Calculated properties

compound	symmetry	theory	result
magnesium sesquicarbide	#12	r2SCAN	shear modulus 69 GPa; Young's modulus 172 GPa
Ag2MgSiTeSe3	#8	r2SCAN	magnetic moment 0.00 μB per atom